Computed values

compound & space group & system & functional & remark & result \\
\hline
Ba2MnO6Ti & Fm-3m & - & SevenNet-0 (machine-learned potential) & not the ground state & shear modulus (Hill average) 75.97 GPa; Young's modulus (Hill average) 187.8 GPa; elastic constant C11 191.8 GPa; elastic constant C12 81.90 GPa; elastic constant C44 94.40 GPa; Poisson's ratio (Hill average) 0.236 \\
Pb4S2SeTe & Pm & - & LDA & - & calculated band gap 0.23 eV \\
C4GeSi4Sn & Imm2 & +1.5% biaxial strain in the (001) plane & PBEsol & doubtful: the k-mesh, or the interpolation on it, may be too coarse & density of states within about 0.2 eV of the Fermi level 0.137 states/eV per atom \\
Ge3N8Si3 & Pm & -3% uniaxial strain along [001] & PBEsol & - & volume 11.2 Å³/atom \\
NiRu & P3m1 & - & PBE & - & density of states within about 0.2 eV of the Fermi level 1.545 states/eV per atom; spin polarisation near the Fermi level -7.43 %; largest spin moment on one atom 0.244 μB \\
L10 NiPd & P4/mmm & +1.2% shear strain between [100] and [001] & PBEsol & - & density of states within about 0.2 eV of the Fermi level 1.698 states/eV per atom; mean Fermi velocity 2.721 10⁵ m/s; spin polarisation near the Fermi level -76.55 %; largest spin moment on one atom 0.804 μB \\
InGaN2 & Cm & -1.5% uniaxial strain along [100] & GFN1-xTB (tight binding) & - & energy relative to the unstrained cell 1.152 meV/atom; uniaxial stress, positive in tension -1.522 GPa \\
TiAu4 & I4/m & - & SCAN & doubtful & density of states within about 0.2 eV of the Fermi level 0.400 states/eV per atom \\